First-principles data

crystal & case & functional & remark & result \\
\hline
InGaZnO$_{4}$ in the amorphous state & O atom (bonded to 2 In and 2 Zn; 3.66 Å from the defect) at interstitial H (charge +1; as a hydroxyl; nearest metals Zn at 2.4 Å, Zn at 2.5 Å, Zn at 2.6 Å, In at 2.7 Å and Zn at 2.9 Å) & LAK on r²SCAN geometries & such values missed their lab check; a learned potential made the glass; includes a lasting rearrangement of the glass; the sign means little, as η is near 1 & C_Q(¹⁷O) -3.07 MHz \\
In$_{2}$O$_{3}$ in the amorphous state & O atom (neighbours In at 2.13 Å (which has 5 O), In at 2.15 Å (6 O), In at 2.51 Å (6 O), In at 2.54 Å (6 O); 1.97 Å from the defect) at an O vacancy (charge +2; the missing O was bonded to 4 In; nearest metals In at 2.0 Å, In at 2.4 Å, In at 2.5 Å, In at 2.7 Å and In at 3.2 Å) & r²SCAN & such values missed their lab check; a learned potential made the glass; includes a lasting rearrangement of the glass & C_Q(¹⁷O) -1.47 MHz; asymmetry η$_{Q}$ of the quadrupole coupling tensor 0.89 \\
non-crystalline In–Ga–Zn oxide with [In]:[Ga]:[Zn] = 3:1:2 & O atom (bonded to 1 In, 1 Ga and 2 Zn at 1.90 to 2.17 Å), quenched, defect-free, sample ID 2 & r²SCAN & such values missed their lab check; a learned potential made the glass & C_Q(¹⁷O) -3.02 MHz; asymmetry η$_{Q}$ of the quadrupole coupling tensor 0.48 \\
non-crystalline In–Ga–Zn oxide with [In]:[Ga]:[Zn] = 4:1:1 & O atom (bonded to 3 In and 1 Zn; 3.33 Å from the defect) at an O vacancy holding one H (charge -1; as H on metal; the missing O was bonded to 2 In and 1 Ga; nearest metals In at 1.7 Å, In at 1.8 Å, In at 2.1 Å, In at 3.0 Å and In at 3.6 Å) & r²SCAN & such values missed their lab check; a learned potential made the glass; it may ionize in a larger cell; metals trap two of the electrons, and in HSE06 such forms are almost never as stable as charge +1 & C_Q(¹⁷O) 3.08 MHz; asymmetry η$_{Q}$ of the quadrupole coupling tensor 0.38 \\
amorphous In-Ga-Zn oxide (In:Ga:Zn = 2:2:1) & O atom (neighbours Ga at 1.95 Å (which has 6 O), In at 2.12 Å (5 O), Zn at 2.18 Å (5 O), In at 2.27 Å (5 O); 2.4 Å from the defect) at interstitial H (charge -1; as H on metal; nearest metals Zn at 1.8 Å, In at 1.8 Å, Ga at 2.5 Å, Ga at 3.1 Å and In at 3.2 Å) & r²SCAN & such values missed their lab check; a learned potential made the glass; usually not the lowest form at this charge & C_Q(¹⁷O) -2.84 MHz; asymmetry η$_{Q}$ of the quadrupole coupling tensor 0.61 \\
Ga$_{2}$O$_{3}$ in the amorphous state & O atom (bonded to 3 Ga at 1.81 to 1.96 Å), quenched, defect-free, sample ID 1 & HSE06 on r²SCAN geometries & such values missed their lab check; a learned potential made the glass & C_Q(¹⁷O) 6.26 MHz \\
non-crystalline In–Ga–Zn oxide with [In]:[Ga]:[Zn] = 1:1:2 & O atom (bonded to 2 In, 1 Ga and 1 Zn at 1.99 to 2.20 Å), quenched, defect-free, sample ID 6 & HSE06 on r²SCAN geometries & such values missed their lab check; a learned potential made the glass & C_Q(¹⁷O) -2.86 MHz \\
non-crystalline In–Ga–Zn oxide with [In]:[Ga]:[Zn] = 2:1:2 & O atom (bonded to 1 In and 3 Zn at 1.96 to 2.13 Å), quenched, defect-free, sample ID 2 & HSE06 on r²SCAN geometries & such values missed their lab check; a learned potential made the glass & C_Q(¹⁷O) 1.58 MHz \\
non-crystalline In–Ga–Zn oxide with [In]:[Ga]:[Zn] = 2:3:1 & O atom (bonded to 3 In; 3.32 Å from the defect) at an O vacancy (charge 0; the missing O was bonded to 2 In, 1 Ga and 1 Zn; nearest metals Ga at 1.6 Å, In at 1.7 Å, Zn at 2.1 Å, In at 2.5 Å and In at 3.5 Å) & r²SCAN & such values missed their lab check; a learned potential made the glass & C_Q(¹⁷O) -4.81 MHz; asymmetry η$_{Q}$ of the quadrupole coupling tensor 0.69 \\
a-Ga-Zn-O (cation ratio Ga:Zn = 2:1) & O atom (bonded to 1 Ga and 2 Zn at 1.82 to 1.94 Å), quenched, defect-free, sample ID 1 & r²SCAN & such values missed their lab check; a learned potential made the glass & C_Q(¹⁷O) 4.46 MHz; asymmetry η$_{Q}$ of the quadrupole coupling tensor 0.51 \\
non-crystalline In–Ga–Zn oxide with [In]:[Ga]:[Zn] = 1:3:2 & O atom (bonded to 1 Ga and 2 Zn; 2.99 Å from the defect) at an O vacancy holding one H (charge +1; as H on metal; the missing O was bonded to 2 Ga and 1 Zn; nearest metals Ga at 1.9 Å, Zn at 1.9 Å, Ga at 2.4 Å, Ga at 3.7 Å and Zn at 3.9 Å) & HSE06 on r²SCAN geometries & such values missed their lab check; a learned potential made the glass; the sign means little, as η is near 1 & C_Q(¹⁷O) 4.15 MHz \\
a-In-Ga-O (cation ratio In:Ga = 2:1) & O atom (bonded to 2 In and 1 Ga; 2.53 Å from the defect) at interstitial H (charge -1; as H on metal; nearest metals Ga at 1.5 Å, Ga at 2.6 Å, Ga at 2.9 Å, In at 2.9 Å and In at 3.3 Å) & HSE06 on r²SCAN geometries & such values missed their lab check; a learned potential made the glass; usually not the lowest form at this charge; includes a lasting rearrangement of the glass & C_Q(¹⁷O) 6.06 MHz \\
amorphous In-Ga-Zn oxide (In:Ga:Zn = 5:1:3) & O atom (bonded to 4 In at 2.15 to 2.22 Å) (the 2nd highest in coupling of 3 such), defect-free, quenched sample 1 & r²SCAN with semicore states & such values missed their lab check; a learned potential made the glass & C_Q(¹⁷O) -2.07 MHz \\
a-In-Ga-O (cation ratio In:Ga = 1:5) & O atom (neighbours Ga at 1.86 Å (which has 5 O), Ga at 1.91 Å (3 O), Ga at 1.95 Å (5 O); 2.29 Å from the defect) at an O vacancy holding one H (charge -1; as H on metal; the missing O was bonded to 3 Ga; nearest metals Ga at 1.9 Å, Ga at 2.0 Å, Ga at 2.6 Å, Ga at 3.2 Å and Ga at 3.4 Å) & r²SCAN & such values missed their lab check; a learned potential made the glass; metals trap two of the electrons, and in HSE06 such forms are almost never as stable as charge +1 & C_Q(¹⁷O) 3.41 MHz; asymmetry η$_{Q}$ of the quadrupole coupling tensor 0.39 \\
non-crystalline In–Ga–Zn oxide with [In]:[Ga]:[Zn] = 1:4:1 & O atom (bonded to 2 Ga and 1 Zn; 3.32 Å from the defect) at an O vacancy (charge 0; the missing O was bonded to 3 Ga; nearest metals Ga at 1.5 Å, Ga at 1.7 Å, Ga at 2.3 Å, Ga at 3.1 Å and Zn at 3.1 Å) & r²SCAN & such values missed their lab check; a learned potential made the glass & C_Q(¹⁷O) 5.48 MHz; asymmetry η$_{Q}$ of the quadrupole coupling tensor 0.66 \\
a-In-Zn-O (cation ratio In:Zn = 5:1) & O atom (bonded to 4 In at 2.10 to 2.37 Å), quenched, defect-free, sample ID 2 & HSE06 on r²SCAN geometries & such values missed their lab check; a learned potential made the glass & C_Q(¹⁷O) 2.92 MHz \\
a-In-Zn-O (cation ratio In:Zn = 1:2) & O atom (bonded to 2 In and 2 Zn at 2.04 to 2.26 Å), quenched, defect-free, sample ID 2 & LAK on r²SCAN geometries & such values missed their lab check; a learned potential made the glass & C_Q(¹⁷O) -2.06 MHz \\